Task: estimate the r2SCAN0 result for Ca4SbAsBr2 (space group I-4m2, tetragonal).
Answer: theoretical E_g 3.0 eV

Q: What does DFT-HSE06 give for HfV2WO10 (space group P4) (at 5 GPa)?
A: The atomic volume is 12 Å³/atom.